Computed values

| compound | case | functional | remark | work function of the adsorbate-covered surface [eV] |
|---|---|---|---|---|
| bare Ru(0001) | intact adsorbed Pt(MeCp)Me3, coverage 0.99 per nm² | r2SCAN on r2SCAN+rVV10 geometries | partly dissociated, with a bond stretched by over 18%; at best metastable, as a reacted form is lower | 3.66 |